Simulation summary

According to DFT-r2SCAN, Ta₄LaCaN₈ (space group Amm2) has a crystal density of 9.94 g/cm3, a ΔE vs. competing phases of -4 meV/atom, an E_coh per atom of 6.85 eV per atom and a total DOS at the Fermi energy of 0.07 per eV per atom.
According to DFT-r2SCAN, HfF₃ (space group Pnma) has a crystal density of 8.32 g/cm3, a ΔE vs. competing phases of 340 meV/atom and an E_coh per atom of 5.73 eV per atom.
According to DFT-r2SCAN, Ir₇Ca₄As₆ (space group Im3̄m) has a crystal density of 11.20 g/cm3, a ΔE vs. competing phases of 8 meV/atom, an E_coh per atom of 5.17 eV per atom and a total DOS at the Fermi energy of 0.45 per eV per atom.
At the DFT-r2SCAN level, Ca2MgO3 (space group P-3m1) shows a compression modulus of 129 GPa.
According to DFT-r2SCAN, the (101̄0) surface plane of ZnMgO₂ (space group P3m1) has a specific surface energy of 1.31 J/m^2.
At the r2SCAN+rVV10 level, the (311̄) surface plane of YLuLi₂Te₄ (space group P2/m) shows a specific surface energy of 0.46 J/m^2.
According to r2SCAN+rVV10, the (20-1) surface of CsWS3 (space group C2/m) has a specific surface energy of 0.17 J/m^2.
According to r2SCAN+rVV10, CsK5Mg6F18 (space group C2/m) has a shear modulus G of 51 GPa and a Young's modulus of elasticity of 126 GPa.